When solution-phase Si–Br scission by HF (halogen-etched silicon model cluster SiH(SiH3)2–Br, water as solvent) (3 additional explicit water molecules, 1 M etchant, direct pathway without adduct formation) is calculated with LC-ωPBE-D3(BJ)/SMD//B3LYP-D4 (remark: this method missed its lab check; rough, as its top isn't a saddle), the Δ‡G at 25 °C (greatest increase from the reactants or any preceding local minimum) is 31.5 kJ mol⁻¹ and the log10(k_Eyring/s⁻¹) per bond at 25 °C with 1 mol/L etchant is 7.3.

When aqueous-phase hydrolytic cleavage of the Si–Cl bond of Si(OH)3-Cl with H3O⁺ as the acid (associative pathway, 3 additional explicit waters, etchant concentration 1 mol/L) is calculated with r2SCAN-D4/SMD//B3LYP-D4 (remark: this method missed its lab check; probably too high, as the hydronium must stay beside the bond), the Δ‡G at 25 °C (greatest increase from the reactants or any preceding local minimum) is 63.4 kJ mol⁻¹ and the log10(k_Eyring/s⁻¹) per bond at 25 °C with 1 mol/L etchant is 1.7.